DFT results

According to rVV10, a neutral missing Se atom (site 2 of 2) in ordered MoSSe0.5Te0.5 (space group P3m1) (36-atom cell, from the pure elements) has a defect formation energy of 2.74 eV.
At the PET-OMat-S (machine-learned potential) level, a neutral missing P atom (3-fold site) in gold phosphide Au2P3 (space group C2/m) (30-atom cell, Au-rich) shows a defect formation energy of 1.65 eV.
At the rev-vdW-DF2 level, a neutral I vacancy (site 1 of 2) in Ge3Br2I4 (space group P-3m1) (36-atom cell, from the pure elements) shows a defect formation energy of 2.60 eV.
At the PBE level, a neutral Se-on-S antisite defect in a sheet of WSSe (36-atom cell, from the pure elements) shows a defect formation energy of 0.34 eV.
At the r2SCAN level, a neutral missing Sn atom (site 1 of 2) in lead tin telluride PbSn4Te5 (space group I4/mmm) (30-atom cell, from the pure elements) shows a defect formation energy of 1.08 eV.
At the r2SCAN level, a neutral missing O atom (next to 2 Hf and 1 V) in hafnium titanium vanadium oxide Hf2TiVO8 (space group P1) (36-atom cell, from the pure elements) (remark: doubtful) shows a defect formation energy of 5.81 eV.
At the SCAN level, a neutral Cu vacancy in Mg3CuO4 (space group Pm-3m) (32-atom cell, from the pure elements) (remark: doubtful: it includes the strain energy of another functional's geometry) shows a defect formation energy of 0.56 eV.
At the r2SCAN level, a neutral S-on-Se antisite defect (next to 3 Be and 1 Cd) in Cd3BeS2Se2 (space group P3m1) (32-atom cell, from the pure elements) shows a defect formation energy of 0.04 eV.
At the PBE level, neutral O at an interstitial site in intermetallic Cu2Al3 (space group P-3m1) (30-atom cell, Al-rich) shows a defect formation energy of -2.49 eV.
According to r²SCAN+rVV10, a neutral S-on-Se antisite defect (site 1 of 3) in ZrSSe (space group P3m1) (36-atom cell, from the pure elements) (remark: doubtful: it includes the strain energy of another functional's geometry) has a defect formation energy of -0.48 eV.
According to PET-OMat-S (machine-learned potential), a neutral missing Y atom in yttrium boride YB6 (space group Pm-3m) (28-atom cell, B-rich) has a defect formation energy of -0.02 eV.
At the LAK level, a neutral Ni-on-Pd antisite defect in palladium nickel phosphide PdNiP (space group P31m) (27-atom cell, from the pure elements) (remark: doubtful: it includes the strain energy of another functional's geometry) shows a defect formation energy of -0.26 eV.
According to SevenNet-0 (machine-learned potential), a neutral Ge vacancy in MgGeO3 (space group R32) (40-atom cell, from the pure elements) has a defect formation energy of 9.78 eV.
According to PBE, a neutral Al interstitial in GaAl4As5 (space group Cm) (30-atom cell, from the pure elements) has a defect formation energy of 3.32 eV.
At the PBE level, a neutral Mg-on-Sn antisite defect (site 1 of 2) in ordered Mg0.5Cd0.5SnO3 (space group R3) (40-atom cell, from the pure elements) shows a defect formation energy of 1.77 eV.
According to LDA, a neutral missing Al atom (site 1 of 3) in Al3Ga3PSb5 (space group P3m1) (36-atom cell, from the pure elements) has a defect formation energy of 3.06 eV.